Task: estimate the rev-vdW-DF2 result for CCCC adsorbed on Sc/Si-terminated ScSi(010) (axes c < a < b).
Answer: d_min(C–Sc), adsorbate C to surface Sc 2.29 angstrom and maximum C–C bond distance in the adsorbate 1.36 angstrom